[r2SCAN] Al3CuPdNiY3 in P-6: stiffness coefficient c11 = 138 GPa, stiffness coefficient c12 = 63.4 GPa, stiffness coefficient c13 = 78.0 GPa, stiffness coefficient c33 = 140 GPa, stiffness coefficient c44 = 53.2 GPa
[r2SCAN] CuPt2W in P4/mmm: total DOS at the Fermi energy calculated with SOC = 0.45 per eV per atom, atomisation energy per atom including spin-orbit effects = 5.70 eV per atom
[r2SCAN] AlNi4 in I4/m: average net Bader charge per Ni atom = -0.51 e, average net Bader charge per Al atom = 2.03 e
[r2SCAN] FeMn2Ge3 in Cmmm: K0 = 128 GPa